Calculated properties

Q: What does optB86b-vdW on r²SCAN geometries give for vacancy-mediated migration of lanthanum in molybdenum mononitride (Pnma) (Mo-site substitution plus Mo vacancy, b < c < a cell convention) (remark: not checked against measurements; the perfect host can distort, which makes this less sure; a structure wasn't relaxed in its final electronic state)?
A: The vacancy–solute binding energy, positive for attraction is 1.50 eV.

Task: estimate the HSE06 ΔSCF on r²SCAN geometries result for an O atom (neighbours Ga at 1.84 Å (which has 4 O), Zn at 1.93 Å (4 O), Zn at 2.03 Å (5 O), Zn at 2.04 Å (4 O); 3.05 Å from the defect) at interstitial H (charge -1; as H on metal; nearest metals Zn at 1.7 Å, Zn at 1.8 Å, Zn at 2.9 Å, Zn at 3.0 Å and Ga at 3.1 Å) in amorphous Ga-Zn oxide (Ga:Zn = 1:5) (remark: not checked against measurements; a learned potential made the glass; usually not the lowest form at this charge; without the cell's charged background, about 0.2 eV higher per unit of positive charge).
Answer: O 1s XPS binding energy shift vs. the mean over O atoms in the defect-free film 0.15 eV

Q: What does optB88-vdW//rev-vdW-DF2 give for Si₃H₈(ads) on (Co,Si)-terminated CoSi(100) (Si precoverage = 13.7 atoms/nm²) (supercell area of 1.17 nm²) (remark: the same calculation in rev-vdW-DF2 missed its lab check on clean surfaces; an adsorbate has partly split; an adsorbed state may be short-lived; it may split as it lands; it binds differently on the clean surface)?
A: The change in adsorbate binding energy from the clean surface (positive = weakened, negative = strengthened) is 2.47 eV.

Q: What does r2SCAN meta-GGA give for Ba on Al's site in InAl3P4 (P-43m) (an ordered alloy)?
A: The nearest-neighbour Ba–P distance, charge state +2 is 2.98 Å, the Ba displacement from the ideal lattice site, charge state +2 is 0.81 Å, the nearest-neighbour Ba–P distance, charge state 0 is 2.86 Å, the Ba displacement from the ideal lattice site, charge state 0 is 0.64 Å, the nearest-neighbour Ba–P distance, charge state -1 is 2.91 Å and the Ba displacement from the ideal lattice site, charge state -1 is 0.46 Å.